First-principles data

When IrRhCo<sub>8</sub> (space group P2/m) (1/1 SL) is calculated with PET-OMat-S (machine-learned potential), the formation energy is 0.04 eV/atom.
When TiNbCo2Cu2 (space group P-3m1) is calculated with GGA-PBEsol, the formation energy is -0.03 eV/atom.
When WMoRh2 (space group P4/mmm) is calculated with PET-OMat-S (machine-learned potential), the formation energy is -0.17 eV/atom.
When Ti<sub>2</sub>W<sub>2</sub>S<sub>5</sub>Se<sub>3</sub> (space group Cm) is calculated with GAM (remark: doubtful: it includes the strain energy of another functional's geometry), the formation energy is -0.39 eV/atom.
When Ba<sub>2</sub>H<sub>2</sub>O<sub>2</sub>BrCl (space group P3m1) (1/1 SL) is calculated with GGA-PBEsol, the formation energy is -2.15 eV/atom.
We ran TM on Rb<sub>2</sub>HfF<sub>4</sub>Br<sub>2</sub> (space group C2/m) (remark: doubtful: it includes the strain energy of another functional's geometry) and found that its formation energy is -2.95 eV/atom.
When Hf<sub>2</sub>Zr<sub>2</sub>C (space group P4mm) (2/2 SL) is calculated with BEEF-vdW, the formation energy is -0.27 eV/atom.
We ran SCAN+rVV10 on TiCu<sub>2</sub> (space group P6/mmm) (remark: doubtful: the cell isn't fully relaxed) and found that its formation energy is -0.15 eV/atom.
When a sheet of Mg2Ga2S5 is calculated with DFT-LDA (remark: doubtful: it includes the strain energy of another functional's geometry), the formation energy is -1.12 eV/atom.
We ran r²SCAN on SrAg<sub>2</sub>Al (space group Cmcm) and found that its formation energy is -0.22 eV/atom.
When Ir<sub>2</sub>SnGe (space group P-6m2) (1/1 SL) is calculated with DFT-LDA (remark: doubtful: it includes the strain energy of another functional's geometry), the formation energy is -0.09 eV/atom.
We ran r²SCAN on Y<sub>2</sub>CuInC (space group P4/mmm) (remark: doubtful: it includes the strain energy of another functional's geometry) and found that its formation energy is -0.35 eV/atom.
We ran PET-OMat-S (machine-learned potential) on MnAg<sub>4</sub>ZnAl<sub>2</sub> (space group P4/mmm) and found that its formation energy is -0.02 eV/atom.
We ran DFT-LDA on ZrTa<sub>2</sub>N (space group P4/nmm) (remark: doubtful: it includes the strain energy of another functional's geometry) and found that its formation energy is -1.04 eV/atom.
When VMoGe<sub>4</sub> (space group Cmmm) (1/1 SL) is calculated with r²SCAN+SOC, the formation energy is -0.09 eV/atom.
We ran r²SCAN+rVV10 on SnZnTeSe (space group P3m1) and found that its formation energy is -0.34 eV/atom.
We ran WC on Mg2SnSiN4 (space group Cm) (1 + 1 superlattice) (remark: doubtful: it includes the strain energy of another functional's geometry) and found that its formation energy is -0.84 eV/atom.
When orthorhombic W<sub>2</sub>C is calculated with MS2 (remark: doubtful: it includes the strain energy of another functional's geometry), the formation energy is 0.04 eV/atom. In experiments on W2C (P-3m1), the formation enthalpy is -26.4 kJ/mol (298 K).
We ran rMS-RPBEl on Sr<sub>2</sub>CaIn<sub>2</sub>Sb<sub>4</sub> (space group C2/m) (remark: doubtful: it includes the strain energy of another functional's geometry) and found that its formation energy is -0.66 eV/atom.
We ran DFT-LDA on Cd<sub>3</sub>S<sub>2</sub>Se (space group Cc) (remark: doubtful: it includes the strain energy of another functional's geometry) and found that its formation energy is -0.63 eV/atom.
We ran GGA-PBEsol on Sc<sub>2</sub>AuCd (space group P4/mmm) and found that its formation energy is -0.59 eV/atom.
When TiSiO<sub>4</sub> (space group I4<sub>1</sub>md) is calculated with RPA@r²SCAN, the formation energy is -2.97 eV/atom.
When HfZrSSe<sub>3</sub> (space group Pm) is calculated with LAK (remark: doubtful: it includes the strain energy of another functional's geometry), the formation energy is -1.56 eV/atom.
We ran r²SCAN on NbPtSi (space group Pnma) and found that its formation energy is -0.86 eV/atom.